Computed values

Within r²SCAN, interstitial H at the perfect screw dislocation in InP in F-43m (Burgers vector 1/2⟨110⟩, line along ⟨110⟩, core structure: glide set, reconstructed with a double period, one defect per 16.7 Å of line) (remark: not checked against measurements) is found to have a core-site defect level (+1/-1) above bulk E_v of 0.80 eV.

Within r²SCAN, C on Si's site at the Si core of the basal 30° Shockley partial in SiC in P63mc (4H polytype, Burgers vector 1/3⟨1-100⟩, line along ⟨11-20⟩, glide plane (0001), core structure: glide set, with its core atoms paired along the line, one defect per 12.3 Å of line) (remark: not checked against measurements) is found to have a core-site defect level (+2/0) above bulk E_v of 0.62 eV.

Within r²SCAN, substitutional Sn on the Ga site at the As-core 30° Shockley partial in GaAs in F-43m (Burgers vector 1/6⟨112⟩, line along ⟨110⟩, glide plane (111), core structure: glide set, with its core atoms paired along the line, one defect per 16.0 Å of line) (remark: not checked against measurements; includes the potential of a charged line, which depends on the cell) is found to have a core-site defect level (+1/-1) above bulk E_v of 0.40 eV.

Within r²SCAN, V on an interstitial site at the 90° Lomer dislocation in Si in Fd-3m (Burgers vector 1/2⟨110⟩, line along ⟨110⟩, glide plane (001), core structure: 5/7 ring, one defect per 15.4 Å of line) (remark: not checked against measurements; the crystal between the cell's cores is strongly sheared) is found to have a core-site defect level (+2/+1) above bulk E_v of 0.26 eV, a core-site defect level (+1/0) above bulk E_v of 0.28 eV, a Fermi level above the bulk VBM at which the defect in the bulk changes between charge states +2 and +1 of 0.21 eV and a Fermi level above the bulk VBM at which the defect in the bulk changes between charge states +1 and 0 of 0.57 eV.